DFT results

h-boron nitride [P63/mmc, no. 194], (C_N–H_i) defect complex, at the measured lattice, charge -1, spin 1/2, about C3v symmetry, nucleus: B with 2 N at 1.45 Å and 1 C at 1.51 Å, 2.16 Å from the atom with the most spin, mean of 3 alike by r2SCAN on HSE06 geometries (remark: this charge is never the stable one) → boron-11 quadrupole coupling constant (QCC) 4.00 MHz, atomic spin population (Voronoi partitioning) 0.069 electrons